DFT results

RPBE gives In in the Σ7 (0001) twist grain boundary of HCP Ru (one impurity atom per 1.33 nm²) (remark: the same calculation in r2SCAN missed its lab check) a ΔE_seg for the most stable segregation site, bulk Ru substitutional reference (negative = attractive) of -0.80 eV.